Task: estimate the r2SCAN+rVV10 result for a loss peak (mostly the rock of CH3 bonded to N) in the infrared difference spectrum (after less before, reacting groups only, field normal to the surface, 20 cm-1 line width) of the step O-Hf(NEtMe)(OH)2* + H2O → O-Hf(OH)3* + HNEtMe (earlier: Hf(NEtMe)4 binds at O-H and loses NEtMe as HNEtMe, then H2O replaces the grafted group's NEtMe with OH, releasing HNEtMe (twice)) on low-cristobalite SiO2(101) (single-silanol coverage: 4.9 nm⁻²) (computational cell 1.6 nm² in area) (remark: such values missed their lab check in r2SCAN+rVV10; the product may have lower forms).
Answer: harmonic wavenumber 1243 cm-1